Simulation summary

formula & space group & system & method & remark & result \\
\hline
ordered As2S1.5Te1.5 & - & Se on the Te site (6-fold site) in a sheet, 1 out of 6 & DFT-PBEsol & doubtful & IP 5.91 eV \\
hexagonal ordered TaW0.5Mo0.5P2 & P-6m2 & (11-20) face, t_film = 6.5 Å & DFT-r2SCAN & - & density of electronic states g(E) within roughly 0.2 eV on either side of the Fermi level 0.871 states/eV per atom \\
triclinic Hf4Nb3WC6 & P1 & - & PET-OMAD-S (machine-learned potential) & - & average volume per atom 13.0 Å³ per atom \\
B1 TiC & - & Re on the Ti site, Re doping level: 3.7% & DFT-r2SCAN & - & density of electronic states g(E) within roughly 0.4 eV on either side of the Fermi level 0.193 states/eV per atom \\
Sc3Hf2ZrRu3Ir3 & Imm2 & - & DFT-r2SCAN & - & density of electronic states g(E) within roughly 0.4 eV on either side of the Fermi level 0.284 states/eV per atom; polycrystalline shear modulus in the Voigt-Reuss-Hill approximation 95.03 GPa; Young's modulus E in the Hill approximation 244.8 GPa; ScZrRuIr–ScHfRuIr mixing energy (F-43m endmembers as reference) 0.671 meV per atom; VRH Poisson's ratio 0.288; longitudinal wave speed cL in a polycrystal 5.149 km/s \\
orthorhombic SiS2 & Pna21 & (110) face, t_film = 13.9 Å & optB88-vdW & doubtful: it includes the strain energy of another functional's geometry & surface energy γ 0.76 J m⁻² \\
tetragonal CeCoGe3 & I4mm & (100) face, t_film = 6.4 Å & PET-OMat-S (machine-learned potential) & - & surface energy γ 0.97 J m⁻² \\
orthorhombic Ru2CuAl3 & Cmmm & (010) face, t_film = 12.5 Å & vdW-DF-cx & - & work function Φ 4.70 eV \\
rhombohedral Ca2PtAl3 & R-3m & Mg on the Ca site, Mg doping level: 25% & HSE12s & - & density of electronic states g(E) within roughly 0.4 eV on either side of the Fermi level 0.348 states/eV per atom \\
Heusler NbNi2Sn & - & (110) face, t_film = 6.5 Å & DFT-PBEsol & - & work function Φ 4.72 eV \\
TiHf5NbC7 & Cm & neutral Nb-on-Hf antisite (site 5 of 5), 42-atom cell, from the pure elements & OFR2 & doubtful: it includes the strain energy of another functional's geometry & formation energy E_f 0.62 eV \\
tetragonal CaMgGa2Al & I-4m2 & - & DFT-PBEsol & - & calculated band gap Eg 0.00 eV \\
monoclinic Y2PtZn5 & P21/m & Au on the Zn site (9-fold site), 1 out of 20 & DFT-r2SCAN & - & substitution energy -0.39 eV \\
hexagonal Cu5Si & P-62m & (10-10) face, t_film = 11.4 Å & DFT (LDA) & doubtful: it includes the strain energy of another functional's geometry & surface energy γ 1.86 J m⁻² \\
VAlF5 & Immm & (001) surface, 11.3 Å film & DFT-PBEsol & - & surface energy γ 0.98 J m⁻² \\
triclinic CoRh3As4P4 & P1 & - & AM05 & doubtful: it includes the strain energy of another functional's geometry & formation enthalpy -0.58 eV/atom \\
monoclinic ordered Zr0.25Ti0.75Ge0.75Si1.25 & P2 & Al on the Ge site (next to 2 Ge, 7 Si, 3 Ti and 2 Zr), 1 out of 9 & r2SCAN+D3(BJ) & - & density of electronic states g(E) within roughly 0.4 eV on either side of the Fermi level 0.366 states/eV per atom \\
HfTiS4 & - & sheet & mBEEF & - & E_vac − E_CBM 5.85 eV \\
orthorhombic Mg2Au3Ag3 & Immm & (010) face, t_film = 9.6 Å & optB88-vdW & doubtful: it includes the strain energy of another functional's geometry & surface energy γ 0.88 J m⁻² \\
Y2Cu2GeSn & P3m1 & (11-20) surface, 4.4 Å film & r2SCAN+SOC & doubtful: the gap is so narrow that the bands may be crossed or inverted & calculated band gap Eg 0.12 eV \\
tetragonal MgPtIn & I4mm & (100) face, t_film = 15.6 Å & r2SCAN+SOC & - & work function Φ 3.93 eV \\
orthorhombic LuScS2Br2 & Pmm2 & - & DFT-r2SCAN & - & hole eff. mass (directional harmonic avg.) 0.616 m_e \\
orthorhombic CoGa2 & Fddd & (010) face, t_film = 8.7 Å & optPBE-vdW & doubtful: it includes the strain energy of another functional's geometry & surface energy γ 1.22 J m⁻² \\
Y6C2NTe3 & C2/m & (010) surface, 16.9 Å film & PET-OMAD-S (machine-learned potential) & - & surface energy γ 1.21 J m⁻² \\
T′-phase La2CuO4 & - & Na on the La site, 1 out of 10 & DFT-r2SCAN & - & lattice parameter along the a axis 3.961 Å; c lattice constant 12.75 Å; ⟨dNN⟩ (dopant site, 4-fold coordination) 2.363 Å; relative change in volume per atom -0.535 % \\
trigonal K2SiH6 & P-3m1 & - & DFT (LDA) & - & electron band mass 0.43 m_e \\
rhombohedral HfW2C2 & R-3m & - & DFT-PBEsol & - & density of electronic states g(E) within roughly 0.4 eV on either side of the Fermi level 0.420 states/eV per atom \\
melilite-type Sr2CuSi2O7 & - & Li on the Cu site, 1 out of 4 & DFT-r2SCAN & - & total spin moment ms of the cell 4 Bohr magnetons; maximum spin magnetic moment on a single atom 0.841 Bohr magnetons \\
CuAu-ordered CuInS2 & P-4m2 & - & MACE-MPA-0 (machine-learned potential) & - & elastic constant C44 31.38 GPa; VRH Poisson's ratio 0.335 \\
tetragonal MgLa2Ni4Ge3 & P-4m2 & neutral Ni-on-La antisite defect, simulation box of 30 atoms & DFT-r2SCAN & - & density of electronic states g(E) within roughly 0.4 eV on either side of the Fermi level 0.666 states/eV per atom \\
cubic TiCr2 & Fd-3m & Sn on the Ti site, 1 out of 8 & mBEEF & - & substitution energy 0.31 eV \\
Li2TlAsS4 & I-42m & (100) surface, 13.2 Å film & rev-vdW-DF2 & - & E_vac − E_CBM 4.48 eV \\